Calculated properties

| Formula | Space group | Case | Theory | Remark | Near-Fermi-level density of states (DOS, window half-width ≈ 0.4 eV) [states/eV per atom] | Spin polarization near the Fermi level [%] |
|---|---|---|---|---|---|---|
| MgCuZn4O6 | P3m1 | at 2 GPa | DFT-PBE | doubtful | 0.245 | -30.24 |